Simulation summary

| Formula | Space group | System | Theory | Remark | Result | experimental value |
|---|---|---|---|---|---|---|
| YGaAl2N4 | P3m1 | - | DFT-PBE | - | lowest zone-centre optic mode frequency (negative when imaginary) 68.41 1/cm; ε_∞ (isotropic average) 5.955; long-wavelength index of refraction (isotropic average) 2.440 | - |
| LaSb2FeO6 | R3 | - | PET-OMat-S (machine-learned potential) | doubtful: it relaxed to a cell whose proportions differ from the given one's by over 8% | volume 17.6 Å3/atom | - |
| SrTiO3 | R3m | +2.25% biaxial strain in the (11-20) plane | DFT-PBE | doubtful: the cells may differ in a second way, such as a distortion that only some of them made, so their differences needn't come from the stated change | theoretical E_g 2.27 eV | unstrained SrTiO3 (perovskite, Pm-3m): band gap = 3.25 eV (indirect) |
| indium gallium aluminum oxide (InGa2AlO6) | Cm, monoclinic | +0.75% shear deformation between [001] and [010] | DFT-PBE | - | electron effective mass 0.25 m0 | - |
| magnesium sulfate (MgSO4) | Cmcm, orthorhombic | -1.5% strain applied along the [010] axis | SCAN | - | electron effective mass 0.49 m0 | - |
| ordered W0.5Mo0.5Te2 | - | freestanding sheet, under an in-plane biaxial strain of -1.5% | DFT-PBEsol | doubtful | DOS within ~0.2 eV of E_F 0.213 states/eV per atom | - |
| hafnium tin sulfide (HfSnS4) | P-3m1, trigonal | -0.8% strain applied along the [11-20] axis | r2SCAN+D3(BJ) | - | directional harmonic mean hole mass ⟨1/m_h*⟩⁻¹ 0.935 m0; strain energy per atom 0.669 meV atom⁻¹; uniaxial stress σ (positive in tension) -1.126 GPa | - |
| cubic cesium manganese fluoride | - | - | DFT-PBEsol | not the ground state | Voigt-Reuss-Hill Poisson ratio ν_VRH 0.308; v_L (polycrystal) 4.688 km s⁻¹; isotropic aggregate V_S 2.468 km s⁻¹; θ_D from the mean sound velocity 325.6 K | - |
| strontium zirconium hafnium oxide (Sr2ZrHfO6) | P4mm, tetragonal | - | DFT-PBEsol | doubtful | directional harmonic mean hole mass ⟨1/m_h*⟩⁻¹ 1.335 m0 | - |
| indium gallium arsenide (InGa2As3) | P3m1, trigonal | - | DFT-r2SCAN | - | bulk modulus B 65 GPa | - |
| yttrium indium nitride (YInN2) | P4/mmm, tetragonal | - | DFT-PBEsol | - | lowest zone-centre optic mode frequency (negative when imaginary) 115.0 1/cm | - |
| La3Co2 intermetallic | R-3, rhombohedral | with the lattice vectors of La3Ir2 | DFT (LDA) | - | DOS within ~0.4 eV of E_F 1.076 states/eV per atom | - |